Simulation summary

We ran v2-sregTM on the (100) surface of In3Ga2P5 (I-4m2) (8.0 Å film) and found that its electron affinity χ is 4.03 eV.